Calculated properties

HSE06 gives the (O_{As} + S_{As}) complex in zinc blende GaAs [F-43m, no. 216] (charge +1, spin 1/2, about Cs symmetry, nucleus: As with 4 Ga at 2.45 to 2.47 Å, 10.12 Å from the atom with the most spin) (remark: this charge is never the stable one; rough, as it's sensitive to the k-mesh) a quadrupole coupling eQVzz/h of ⁷⁵As of -8.98 MHz and a field-gradient asymmetry η of 0.21.